DFT results

RPBE predicts that zirconium at the coincidence-lattice interface of molybdenum (110) with the nitrogen-terminated (111) face of TiN (one solute per 0.98 nm² of interface, lattice-matched at 14:13 surface cells with a 0.8° twist, mismatch strain of 0.2% and -2.7% taken up by TiN) (remark: the same calculation in r2SCAN missed its lab check; an idealized interface, with no sites tried inside the TiN; the fracture surfaces are metastable) has a Rice-Wang change in the work of separation per solute atom (negative if embrittling) (solute on the Mo fracture surface) of 0.23 eV.
r2SCAN+rVV10 gives Al_Si at the coincidence interface of Pnma NiSi(010) with a graphene bilayer (a single solute atom per 1.13 nm², 4:21 in-plane cell ratio, misoriented by 12.6°, graphene strained 2.4%/1%) (remark: the same calculation in r2SCAN missed its lab check; an idealized interface, with no sites tried inside the graphene) a Rice-Wang change in the work of separation per solute atom (negative if embrittling) (solute on the NiSi fracture surface) of -0.03 eV and a change in the work of separation per area (solute on the NiSi fracture surface) of 0.00 J/m².
r2SCAN gives Ta substituting for Al at the Σ5 (310)[001] symmetric tilt grain boundary in CsCl-type RhAl (one solute atom per 0.84 nm²) (remark: not checked against measurements) a Rice-Wang change in the work of separation per solute atom (negative if embrittling) (solute left where the cleavage finds it) of 0.57 eV, a change in the work of separation per area (solute left where the cleavage finds it) of 0.11 J/m² and a free-surface segregation energy from a substitutional site in bulk RhAl (negative if bound) (solute left where the cleavage finds it) of -0.50 eV.
PBEsol predicts that interstitial C at the Σ3 (111)[1-10] symmetric tilt grain boundary in CsCl-type NiAl (one solute atom per 0.57 nm²) (remark: not checked against measurements; the fracture surfaces are metastable) has a Rice-Wang change in the work of separation per solute atom (negative if embrittling) (solute left where the cleavage finds it) of -0.26 eV.
PBEsol gives Sn-doped Σ9 (114)[1-10] symmetric tilt grain boundary of fcc Ir (A = 1.25 nm² per solute) (remark: only its sign in r2SCAN was checked against measurements; the parted cell's thin grains changed as it relaxed) a Rice-Wang change in the work of separation per solute atom (negative if embrittling) (solute at its most stable site on either fracture surface) of -1.82 eV.
r2SCAN predicts that interfacial Ag in the Ir(111)/Si3N4(0001) coincidence interface (beta polymorph of Si3N4) (one solute per 1.60 nm² of interface, lattice-matched at 25:3 surface cells with a 30° twist, mismatch strain of 3.2% and 3.2% taken up by Si3N4) (remark: this method missed its lab check; an idealized interface, with no sites tried inside the Si3N4; the fracture surfaces are metastable) has a Rice-Wang change in the work of separation per solute atom (negative if embrittling) (solute on the Ir fracture surface) of -0.05 eV and a change in the work of separation per area (solute on the Ir fracture surface) of -0.01 J/m².
r2SCAN predicts that Sb segregated to the coincidence interface between Cu(111) and Ru(0001) (Γ = 1/0.72 atoms/nm², 13:12 interface supercell, twisted by 16.1°, Ru lattice strained -2.7% and -2.7%) (remark: this method missed its lab check; an idealized interface, with no sites tried inside the Ru; the conductor would break within itself first) has a Rice-Wang change in the work of separation per solute atom (negative if embrittling) (solute on the Cu fracture surface) of -1.46 eV and a change in the work of separation per area (solute on the Cu fracture surface) of -0.33 J/m².
r2SCAN gives Bi at the Σ3 (111)[1-10] symmetric tilt grain boundary in bcc Mo (one solute atom per 0.69 nm²) (remark: only its sign was checked against measurements) a Rice-Wang change in the work of separation per solute atom (negative if embrittling) (solute left where the cleavage finds it) of -2.64 eV and a change in the work of separation per area (solute left where the cleavage finds it) of -0.61 J/m².